Simulation summary

When InZr<sub>4</sub>N<sub>3</sub> [P6<sub>3</sub>/mmc] is calculated with DFT-r2SCAN, the incompressibility is 184 GPa.
When rubidium tetracyanoplatinate [Imma] is calculated with DFT-r2SCAN, the distance between the nearest carbon and nitrogen atoms is 1.16 angstrom, the distance between the nearest platinum and carbon atoms is 1.98 angstrom and the distance between the nearest rubidium and nitrogen atoms is 2.99 angstrom.
We ran DFT-r2SCAN on FeNiRh<sub>6</sub> [P4/mmm] and found that its formation energy per atom is -0.03 eV per atom.
When LaMn<sub>3</sub>Ge<sub>2</sub> [P6<sub>3</sub>/mmc] is calculated with DFT-r2SCAN, the L* (CIELAB colour) is 72, the a* value is -5, the b* is 7 and the C* value in CIELAB color space is 9.
We ran DFT-r2SCAN on Sr<sub>4</sub>Pd<sub>5</sub>ZnP<sub>6</sub> [Immm] and found that its theoretical band-gap energy is 0.00 eV.
We ran DFT-r2SCAN on BaMgZnGa [R3m] and found that its width of the photon-energy range with hyperbolic dispersion is 0.00 eV and its average imaginary part of the interband relative permittivity (800–2500 nm) is 31.
When ScNi<sub>2</sub>Pt [P4/mmm] is calculated with DFT-r2SCAN, the single-crystal elastic constant C11 is 276 GPa, the single-crystal elastic constant C12 is 141 GPa, the single-crystal elastic constant C13 is 132 GPa, the single-crystal elastic constant C33 is 255 GPa, the single-crystal elastic constant C44 is 114 GPa and the single-crystal elastic constant C66 is 105 GPa.
When Cu<sub>3</sub>Au<sub>3</sub>Zn [P6<sub>3</sub>/m] is calculated with DFT-r2SCAN, the ε<sub>1</sub> at 633 nm is -16 and the imaginary permittivity ε″ at 633 nm is 9.7.